Calculated properties

According to DFT (LDA), Th2SiGeO8 [I-4m2] has an electron effective mass of 0.66 m_e. At the WC level, tetragonal zirconia shows a theoretical smallest direct gap of 4.051 eV. In the lab, ZrO2 (tetragonal, P42/nmc) shows a smallest direct gap of 5.87 eV (film, nanostructure, 5 nm layers in Al2O3 nanolaminate, Al2O3 absorption subtracted, optical transmission and reflection).